Simulation summary

compound, system, method, remark, result
an O vacancy near the interface of amorphous SiO2 on amorphous InGaZnO4, "1.3 Å into the amorphous InGaZnO4 from interface 1, at a site bonded to 1 Ga + 2 In", r2SCAN, one site in one model; one charge is only metastable; not converged with the cell's size; a lower structure may be missing; the same calculation in HSE06 missed its lab check, +2/+1 CTL referenced to the VBM of amorphous InGaZnO4 2.52 eV
Ga vacancy with added 3 H near the interface of amorphous Al2O3 on amorphous InGaZnO4, 0.4 Å from interface 1 on the amorphous InGaZnO4 side, TASK, one site in one model; one charge is only metastable; the same calculation in HSE06 missed its lab check, +1/0 CTL referenced to the VBM of amorphous InGaZnO4 -0.32 eV